Calculated properties

| Crystal | Symmetry | System | Method | Remark | Defect formation energy [eV] |
|---|---|---|---|---|---|
| Ca2ZnGa4Al3 | P-4m2 | neutral Ca vacancy, 30-atom cell, from the pure elements | DFT-PBEsol | - | 2.6 |
| Sc4Rh2CuZn | R-3m | neutral Zn vacancy, 32-atom cell, from the pure elements | DFT (LDA) | doubtful: it includes the strain energy of another functional's geometry | 1.2 |
| rhombohedral Ba₃Ti₄O₉ | R-3m | neutral V_Ba (9-fold site), 32-atom supercell, elemental reference states | r2SCAN+rVV10 | - | 1.8 |
| monoclinic Mg₂Hg₅Te₇ | Cm | neutral V_Te (site 1 of 7), 42-atom supercell, elemental reference states | vdW-DF3-opt2 | doubtful: it includes the strain energy of another functional's geometry | 2.1 |
| tetragonal Ta₄WCr | P4/mmm | neutral V_Ta (next to 1 Cr, 9 Ta and 4 W), 24-atom supercell, elemental reference states | r2SCAN+rVV10 | - | 4.3 |
| tetragonal GdPd₂O₄ | I4₁/a | neutral Cᵢ, 28-atom supercell, elemental reference states | DFT-HSE06 | doubtful: it includes the strain energy of another functional's geometry | 1.1 |
| Sc3CoAl5 | Amm2 | neutral Co interstitial, 36-atom cell, from the pure elements | DFT-PBEsol | - | 0.5 |
| ordered Zr₀.₂₅Ti₀.₇₅Se₂ | - | neutral V_Ti in a sheet, 36-atom supercell, elemental reference states | PET-OMat-S (machine-learned potential) | - | 5.4 |
| Zr3MoSi2 | Pmc21 | neutral Zr vacancy (site 3 of 3), 24-atom cell, from the pure elements | DFT-HSE06 | doubtful: it includes the strain energy of another functional's geometry | 3.9 |
| monoclinic K₂HSBr | P2₁/m | neutral V_S, 40-atom supercell, elemental reference states | DFT-r2SCAN | - | 2.4 |
| trigonal ZrTaC₂ | P3m1 | neutral V_Zr (site 3 of 3), 36-atom supercell, elemental reference states | DFT-HSE06 | doubtful: it includes the strain energy of another functional's geometry | 8.3 |
| Sc2HfIr9 | P4/mmm | neutral N interstitial, 24-atom cell, from the pure elements | DFT-PBEsol | - | 0.7 |
| tetragonal Ag₂GaGeTe₄ | I-4 | neutral Ge_Ag (site 1 of 2), 32-atom supercell, elemental reference states | SG4 | doubtful: it includes the strain energy of another functional's geometry | 1.0 |
| hexagonal CaZr₃N₄ | P6₃/mmc | neutral V_Zr (site 2 of 2), 48-atom supercell, elemental reference states | DFT-HSE06 | doubtful: it includes the strain energy of another functional's geometry | 4.6 |
| tetragonal ScIn | P4/mmm | neutral Sc_In, in the scandium-rich limit, using a cell of 32 atoms | TM | doubtful: it includes the strain energy of another functional's geometry | -0.1 |
| tetragonal Ti₅AuIn₄ | P4/mmm | neutral In_Ti (site 2 of 3), 40-atom supercell, elemental reference states | DFT-r2SCAN | - | 0.9 |
| Y2PtSi3 | Fmmm | neutral Y vacancy (next to 4 Pt and 8 Si), 24-atom cell, from the pure elements | DFT-r2SCAN | - | 4.4 |
| cubic HfZrRuRh | F-43m | neutral Hf_Zr, 32-atom supercell, elemental reference states | PET-OMAD-S (machine-learned potential) | - | -0.2 |
| monoclinic calcium diselenite (CaSe₂O₅) | C2/c | neutral V_O (site 3 of 3), 32-atom supercell, elemental reference states | DFT-PBEsol | - | 2.4 |
| monoclinic Hf₆CN₅ | P2/m | neutral Oᵢ, 24-atom supercell, elemental reference states | OFR2 | doubtful: it includes the strain energy of another functional's geometry | -0.6 |
| tetragonal WPt₆Au | P4/mmm | neutral W_Au, 32-atom supercell, elemental reference states | r2SCAN+SOC | doubtful: it includes the strain energy of another functional's geometry | -0.2 |
| Zr2SnS6 | P-3m1 | neutral Sn-on-S antisite (site 2 of 3), 36-atom cell, from the pure elements | r2SCAN+rVV10+SOC | - | 2.2 |
| tetragonal Mg₂YSnN | P4/mmm | neutral Mgᵢ, 30-atom supercell, elemental reference states | DFT-HSE06 | doubtful: it includes the strain energy of another functional's geometry | 3.4 |
| rhombohedral In₄Al₃P₇ | R3m | neutral V_P (site 5 of 7), 42-atom supercell, elemental reference states | r2SCAN+D3(BJ)-ATM | - | 2.6 |
| CsNaC2 | Pbcm | neutral H interstitial, 32-atom cell, from the pure elements | r2SCAN+D3(BJ) | - | 1.6 |
| rhombohedral Cs₃RhF₆ | R-3 | neutral V_F, 30-atom supercell, elemental reference states | DFT-r2SCAN | - | 4.4 |
| orthorhombic ordered Ge₀.₁₂₅Si₀.₈₇₅ | Pmma | neutral V_Si (site 5 of 5), in the silicon-rich limit, using a cell of 32 atoms | DFT-PBEsol | - | 3.2 |
| Hf2ZrW3C6 | C2/m | neutral W vacancy (site 2 of 2), 24-atom cell, from the pure elements | r2SCAN-L | doubtful: it includes the strain energy of another functional's geometry | 3.3 |
| TiMo5Al2 | R-3m | neutral Al vacancy, 32-atom cell, from the pure elements | PET-OMAD-S (machine-learned potential) | - | 2.0 |
| Li5AlS4 | P21/m | neutral S vacancy (site 2 of 3), 40-atom cell, from the pure elements | DFT-HSE06 | doubtful: it includes the strain energy of another functional's geometry | 4.0 |
| tetragonal Zr₂PtPdCu₂In₂ | P-4m2 | neutral V_In, 32-atom supercell, elemental reference states | BLYP | doubtful: it includes the strain energy of another functional's geometry | 0.3 |
| monoclinic Hf₃VO₈ | C2/m | neutral v_O (site 3 of 3), 36-atom supercell, elemental reference states | r2SCAN+rVV10 | doubtful: it includes the strain energy of another functional's geometry | 4.9 |